Calculated properties

V_O near the a-HfO2/1L-WS2 interface, 6.1 Å into the amorphous HfO2 from interface 1, at a site bonded to 3 Hf by HISS (remark: one site in one model; one charge is only metastable; includes a wider rearrangement of the stack; not converged with the cell's size; a lower structure may be missing; the same calculation in HSE06 missed its lab check) → (+2/+1) charge transition level above the VBM of monolayer WS2 2.95 eV, (+2/0) charge transition level above the VBM of monolayer WS2 2.95 eV
clean TiN(100) vs. a-SiO2 with 4.1 OH/nm², initial uptake of RuO4 after the inhibitor trimethoxy(propyl)silane (100 Pa; a full layer wherever it stays), precursor at 10 Pa by transition-state theory on r2SCAN+rVV10 (no better than guessing on published processes) (remark: this method missed its lab check on sticking probabilities; first steps on ideal surfaces, not a film's selectivity; one patch of a glass that a learned potential made; the limits are for a further step that takes 1 s or no time; the slab has a lower form; this approach missed its lab check on selectivity; uptake on TiN(100) may be too high) → lower limit of log10 of the uptake rate on TiN(100) over that on SiO2 at 150 °C 11.3, lower limit of log10 of the uptake rate on TiN(100) over that on SiO2 at 250 °C 10.0, lower limit of log10 of the uptake rate on TiN(100) over that on SiO2 at 350 °C 9.1, upper limit of log10 of the uptake rate on TiN(100) over that on SiO2 at 150 °C 23.4, upper limit of log10 of the uptake rate on TiN(100) over that on SiO2 at 250 °C 22.0, upper limit of log10 of the uptake rate on TiN(100) over that on SiO2 at 350 °C 21.1
amorphous-phase InGaZnO4, O atom (neighbours Ga at 1.89 Å (which has 4 O), Ga at 1.91 Å (4 O), Zn at 2.08 Å (4 O), Zn at 2.14 Å (4 O); 2.8 Å from the defect) at an O vacancy (charge 0; the missing O was bonded to 2 Ga and 1 Zn; nearest metals Ga at 1.3 Å, Zn at 1.9 Å, Ga at 2.5 Å, Ga at 3.1 Å and Zn at 3.4 Å), 1 eV broadening, energy scale calibrated to ZnO's measured peak by LAK with a full core hole on r2SCAN geometries (remark: such values missed their lab check; a learned potential made the glass) → O K-edge absorption onset at a cross section of 0.25 Mb 532.77 eV, center of mass of the O K-edge XAS spectrum between 528 and 548 eV 538.67 eV, energy of the 1st of 2 peaks in the oxygen K-edge X-ray absorption spectrum 535.3 eV, O K-edge XAS peak position (peak 2 of 2) 546.6 eV
romarchite (SnO), Si atom occupying a Sn lattice site by r2SCAN+rVV10 with HSE06 band edges (remark: a further charge may be stable; this method missed its lab check) → highest stable defect charge state 1 e, minimum stable charge state 0.00 e
wurtzite GaN (space group P63mc, No. 186), Ge atom occupying a Ga lattice site neighboring F in an interstitial position, charge 0, atom: Ge with 4 N at 1.92 to 1.94 Å and 1 F at 1.95 Å, part of the defect by HSE06 ΔSCF on r2SCAN geometries (remark: such values missed their lab check) → Ge 2p core-level binding energy shift relative to substitutional Ge on the Ga site in charge state +1 -0.50 eV
4H-SiC (space group P63mc, No. 186), B atom occupying a C lattice site neighboring an O atom occupying a C lattice site, 4H polytype, charge 0, spin 1/2, on the hexagonal site of C and the quasi-cubic site of C, about Cs symmetry, nucleus: Si with 4 C at 1.86 to 1.90 Å, 3.09 Å from the atom with the most spin, mean of 2 alike by PBEsol on HSE06 geometries (remark: the isotropic part lacks core polarization) → Fermi-contact hyperfine coupling a for silicon-29 -33.5 MHz, b(²⁹Si) (A∥ = a + 2b) -1.20 MHz
clean Si(100)-p(2×2) with buckled dimers, C atom (bonded to 3 H and N; C-N 1.46 Å) of intact adsorbed HfCp(NMe2)3, coverage 0.85 per nm² by r2SCAN+rVV10 (remark: partly dissociated, with a bond stretched by over 18%) → d_min(C–H) 1.08 Å, d_max(C–H) 1.10 Å, vertical distance above the highest heavy atom of the adsorbate-free surface 2.6 Å
neutral Sc atom interacting with a neutral Ti atom in vacuum, lowest electronic state found by scalar-relativistic r2SCAN → excitation energy from the lowest to the next electron configuration found at 2 Å 0.04 eV
unsupported (010) thin film of β-phase (C2/m) Ga2O3 with a thickness of 10 cation layers, indexed on a 12.2 × 3.0 × 5.8 Å cell, with 7 H2O taken up on each face per 69 Å² cell by PBEsol on r2SCAN+rVV10 geometries (remark: not checked against measurements) → energy relative to the bulk β (C2/m) phase and free H2O at 0 K -122.8 meV per cation
perovskite SrTiO3 supercell of 8 formula units with 1 Ti replaced by Y and another 1 by Ta, lowest arrangement found, stress-free, space group P1, pseudocubic axes a ≤ b ≤ c by DFT-LDA (remark: the same calculation in PBEsol on the r2SCAN+rVV10 structure missed its lab check) → electronic contribution to the permittivity along a 5.56, relative permittivity at optical frequencies for E ∥ b 5.55, ε∞ (E ∥ c) 5.37
the gas-phase reaction SiCl3CH3 → SiCl2CH2 + HCl by ωB97M(2)//PBE0-D3(BJ) (remark: the same calculation in ωB97M-V missed its lab check on main-group barriers) → ΔH‡(298 K), single step 347.3 kJ/mol
wurtzite AlN, W atom occupying an Al lattice site, in its lowest form at each charge by HSE06 hybrid DFT (remark: not checked against measurements) → (2+/3+) charge transition level above the VBM 1.62 eV, ∂(ε(+3/+2) − E_VBM)/∂P -10 meV/GPa, pressure derivative of the (+3/+2) level depth below the conduction-band minimum 53 meV/GPa
zinc blende GaAs, missing Ga atom, charge -1, spin 1, about C3v symmetry, nucleus: Ga with 4 As at 2.44 to 2.47 Å, 2.44 Å from the atom with the most spin, mean of 3 alike by DD-PBE0 on HSE06 geometries (remark: probably depends on the cell's size) → atomic spin population (Voronoi partitioning) 0.010 electrons
Rh(111) under a methylated silica monolayer that faces it with 4 methyl groups per Si8O12 cell, a model of a low-k dielectric by rev-vdW-DF2 (remark: not checked against measurements; an idealized interface) → work of adhesion, Wad 0.181 J m⁻²
(0001) face of beta-Si3N4 bearing 6.0 NH2 and 6.0 NH species per square nanometre, Cl atom (in Cl2Si; bonded to Si; accepting 2 H bonds from N; one of 2 alike) of the adsorbed product of the step N-H* + N-SiCl3* → (N)2SiCl2* + HCl (earlier: SiCl4 binds at N-H and loses Cl as HCl), coverage 0.67 per nm² by r2SCAN+rVV10 (remark: the product may have lower forms) → chlorine–silicon bond length 2.08 Å, shortest d(H···A) of the accepted N–H···A hydrogen bonds 2.48 Å, vertical distance above the highest heavy atom of the adsorbate-free surface 0.9 Å
O migration (outward) at IrSi(011) (Si termination), axes b < a < c, 1.3 O atoms/nm², from its most stable site up to 2.15 Å deep to that on the surface by r2SCAN+rVV10 on rescaled rev-vdW-DF2 geometries (remark: not checked against measurements) → overall activation energy (no ZPE) 0.95 eV